Computed values

MACE-MPA-0 (machine-learned potential) gives monoclinic TaLi3Se2Te2 [Cm] an energy relative to the Cmm2 order of 0.000 meV/atom.